2H-SiC (space group P63mc, #186), hexagonal wurtzite as starting point; SCAN (remark: doubtful: it includes the strain energy of another functional's geometry); relative total energy (R3m phase taken as zero): 2.58 meV/atom